Formula  Symmetry  Functional  Remark  Calculated energy gap between occupied and unoccupied states [eV]
trigonal As1 Ga1 In5 Sb5  P3m1  HSE  doubtful: the run may have ended in a false, metastable or unconverged electronic or spin state  0.000